Simulation summary

formula  space group  case  theory  mean outward shift of the defect site's first shell of neighbours [Å]  largest shift of a host atom [Å]
AgCl2Li  P3m1  neutral chlorine antisite on the lithium site, 36-atom cell  DFT (PBE)  0.283  1.087
CaIr3O8Sr  R3m  neutral calcium antisite on the iridium site, 26-atom cell  DFT (PBEsol)  0.239  0.272
N2WZr  P3  neutral zirconium-site vacancy (6-fold site), 36-atom cell  DFT (PBEsol)  0.000  0.097
AlCu2GaS4  P-3m1  neutral gallium-site vacancy, 32-atom cell  DFT (PBE)  0.033  0.427
Al7Cu  C2/m  neutral aluminum-site vacancy (site 2 of 4), 32-atom cell  DFT (PBEsol)  -0.049  0.164
Al6As3PSb2  Pmm2  neutral antimony-site vacancy (site 1 of 2), 24-atom cell  DFT-LDA  -0.334  0.506
c-Si  -  neutral monovacancy, 32-atom cell  DFT (PBEsol)  -0.171  0.171
B20 CoSi  P213  neutral silicon antisite on the cobalt site, 32-atom cell  r2SCAN meta-GGA  0.021  0.147
F4MgNi  Cmmm  neutral fluorine-site vacancy (next to 1 Mg and 2 Ni), 24-atom cell  DFT (PBE)  0.029  0.194
CaO4W  I41/a  neutral calcium-site vacancy, 24-atom cell  DFT (PBE)  0.120  0.223
Al4CdO8Zn  F-43m  neutral cadmium antisite on the aluminum site, 28-atom cell  DFT (PBEsol)  0.239  0.311
F6NbZr  Fm-3m  neutral zirconium-site vacancy, 32-atom cell  r2SCAN meta-GGA  0.222  0.222